First-principles data

Formula & Symmetry & System & Functional & Calculated band gap [eV] \\
\hline
monoclinic ordered W$_{0.25}$Mo$_{0.75}$O$_3$ & No. 6 & -1.5% equibiaxial strain in (001), other strain components zero & HSE06@PBE & 2.68 \\